Simulation summary

PBE+D3(BJ) run on InGa3Te2Se2 [P3m1], P substituting for Te (next to 3 Ga), 1 in 8 finished: calculated energy gap between occupied and unoccupied states = 0.000 eV
PBE run on Cu2PtWO6 [R-3], neutral W-site vacancy, 40-atom cell (remark: doubtful: the moment doesn't fit the electron count, so bands are partly filled on this k-mesh) finished: calculated energy gap between occupied and unoccupied states = 0.000 eV
PBE run on Hf3ZrSe6Te2 [Pm], neutral Se-site vacancy (site 2 of 6), 24-atom cell (remark: doubtful: the moment doesn't fit the electron count, so bands are partly filled on this k-mesh) finished: calculated energy gap between occupied and unoccupied states = 0.000 eV
PBE+D3 run on Ga4C3 [R-3m], neutral C interstitial, 28-atom cell finished: calculated energy gap between occupied and unoccupied states = 0.000 eV
SCAN run on CsAl3 [F222], Cd substituting for Al (4-fold site), 1 in 18 finished: calculated energy gap between occupied and unoccupied states = 0.000 eV
PBE+D3(BJ) run on rhombohedral Bi2Se3 finished: calculated energy gap between occupied and unoccupied states = 0.159 eV
PBE run on PbGeO4 [Pmn21], neutral Ge-on-Pb antisite, 24-atom cell finished: calculated energy gap between occupied and unoccupied states = 0.097 eV
LDA run on Si8C5Ge3 [P-4], Sb substituting for Ge (site 1 of 2), 1 in 6 finished: calculated energy gap between occupied and unoccupied states = 0.000 eV
HSE06 run on IrCo3Si4 [R3] (remark: doubtful: the step to a band edge, which was taken from another method's bands, may not hold here) finished: calculated energy gap between occupied and unoccupied states = 0.000 eV
r²SCAN run on Ge2SbGaTe4Se [P3m1], Bi substituting for Sb, 1 in 4 finished: calculated energy gap between occupied and unoccupied states = 0.000 eV
HSE06@PBE run on GeSi3O8 [Cmmm], N substituting for O (site 3 of 3), 6.25% N finished: calculated energy gap between occupied and unoccupied states = 2.951 eV, total spin magnetic moment of the cell = 1 μ_B, maximum atom-resolved spin moment = 0.297 μ_B
HSE06@PBE run on As2Se3, neutral Se-on-As antisite in a sheet, 30-atom cell finished: calculated energy gap between occupied and unoccupied states = 1.137 eV, total spin magnetic moment of the cell = 1 μ_B, maximum atom-resolved spin moment = 0.196 μ_B
PBE run on YSc7N8 [R-3m] finished: calculated energy gap between occupied and unoccupied states = 0.000 eV
HSE06 run on WMoTe4 [P-6m2], In substituting for Mo, 1 in 4 (remark: doubtful: the step to a band edge, which was taken from another method's bands, may not hold here) finished: calculated energy gap between occupied and unoccupied states = 0.000 eV
r²SCAN run on In3GaN4 [P3m1], C substituting for N (site 2 of 4), 25% C finished: calculated energy gap between occupied and unoccupied states = 0.000 eV
r²SCAN run on In2SbAs [P-4m2], Zn substituting for In, 6.25% Zn finished: calculated energy gap between occupied and unoccupied states = 0.000 eV